Rb3Y2(AsO4)3 (Ia-3d, No. 230) by r2SCAN => volume 15.5 Å³/atom
Y3AlSb4 (Pmn21, No. 31) by the learned potential PET-MAD, at its own relaxed structure and not DFT's => volume in a learned potential, at its own relaxed structure 29.92 Å³ per atom, formation energy in a learned potential, at its own relaxed structures -1.091 eV per atom, energy above rivals in a learned potential, at its own relaxed structures 28 meV per atom